DFT results

When BaSc₃(BO₃)₄ (R32, No. 155) is calculated with r²SCAN, the occupied Ba 5p band centre relative to the VBM is -9.86 eV, the occupied Sc 3d band centre relative to the VBM is -3.05 eV and the occupied B 2p band centre relative to the VBM is -4.20 eV.

When KMnThSe₄ (P2₁/m, No. 11) is calculated with r2SCAN+rVV10, the occupied Th 5f band centre relative to the VBM is -1.61 eV, the 4p orbital population per Se atom (occupied states) is 4.6 and the occupied Se 4p band centre relative to the VBM is -2.41 eV.

We ran r2SCAN+rVV10 on Sr₂NpTe₄ (Pbam, No. 55) and found that its occupied Np 5f band centre relative to the VBM is -0.71 eV and its occupied Te 5s band centre relative to the VBM is -9.82 eV.

When Rb₂NpS₂Cl₂ (I4/mmm, No. 139) is calculated with r2SCAN+rVV10, the occupied S 3p band centre relative to the VBM is -1.84 eV, the 3p orbital population per Cl atom (occupied states) is 5.5 and the occupied Cl 3p band centre relative to the VBM is -3.20 eV.

We ran r²SCAN on Ca₄Pu₃ZrN₈ (R3̄m, No. 166) and found that its occupied N 2p band centre relative to the VBM is -2.81 eV.

When Ba₅Ge₂Bi (I4/mcm, No. 140) is calculated with r²SCAN, the occupied Bi 6s band centre relative to the VBM is -10.41 eV and the occupied Bi 6p band centre relative to the VBM is -1.96 eV.

When Sr₂NpS₄ (Pbam, No. 55) is calculated with r2SCAN+rVV10, the occupied Np 5f band centre relative to the VBM is -0.65 eV and the occupied S 3p band centre relative to the VBM is -1.97 eV.

We ran r²SCAN on AcRhSbO6 (P-31c) and found that its occupied Rh 4d band centre relative to the VBM is -3.13 eV, its occupied Ac 6d band centre relative to the VBM is -3.74 eV and its occupied Ac 5f band centre relative to the VBM is -3.14 eV.

We ran r2SCAN+rVV10 on K₂Y₂UTe₆ (C2/m, No. 12) and found that its occupied K 3p band centre relative to the VBM is -13.99 eV and its occupied U 5f band centre relative to the VBM is -0.63 eV.

We ran r²SCAN on BaPdPu₂S₄ (Cmcm, No. 63) and found that its occupied Pu 5f band centre relative to the VBM is -0.93 eV and its occupied S 3p band centre relative to the VBM is -3.70 eV.

When Cs6InS4 (P63mc) is calculated with r2SCAN+rVV10, the occupied S 3p band centre relative to the VBM is -3.48 eV.

We ran r²SCAN on K2Li2US4 (C2/m) and found that its occupied S 3p band centre relative to the VBM is -2.69 eV.

When Tl₂VCl₆ (I4/mmm, No. 139) is calculated with r2SCAN+U+rVV10, the occupied Cl 3p band centre relative to the VBM is -2.15 eV.

We ran r²SCAN on Ba₅Si₂Bi (I4/mcm, No. 140) and found that its occupied Bi 6p band centre relative to the VBM is -2.00 eV.

When CuNpBr6 (C2) is calculated with r2SCAN+U+rVV10, the occupied Br 4p band centre relative to the VBM is -1.91 eV.

We ran r2SCAN+rVV10 on Cs₈Au₃Cl₄ (C2/m, No. 12) and found that its occupied Cs 5p band centre relative to the VBM is -10.48 eV, its occupied Au 5d band centre relative to the VBM is -4.28 eV and its occupied Cl 3p band centre relative to the VBM is -4.84 eV.

We ran r2SCAN+rVV10 on Sr₅P₃ (C2/m, No. 12) and found that its occupied P 3p band centre relative to the VBM is -2.45 eV.

When CeYZn2As2O2 (P4mm) is calculated with r²SCAN, the occupied O 2p band centre relative to the VBM is -5.01 eV.

We ran r2SCAN+rVV10 on Ag₂NpBr₆ (P3̄1m, No. 162) and found that its occupied Br 4p band centre relative to the VBM is -2.43 eV.